Q: What does LAK on r²SCAN geometries give for an O atom (bonded to 2 In and 1 Ga; 2.50 Å from the defect) at interstitial H (charge -1; as H on metal; nearest metals Ga at 1.7 Å, In at 2.0 Å, In at 2.4 Å, In at 3.2 Å and Ga at 3.4 Å) in low-density a-InGaZnO4 (ρ = 4.75 g/cm³) (remark: such values missed their lab check; a learned potential made the glass; usually not the lowest form at this charge)?
A: The quadrupole coupling C_Q of ¹⁷O is -3.77 MHz.